Computed values

r2SCAN+D4 run on antimony oxybromide (SbOBr) [Pnma] finished: energy of formation = -1.11 eV/atom
r2SCAN+rVV10 run on ordered Mg0.5Zn0.5Se [P-4m2] finished: volume = 24.2 Å³/atom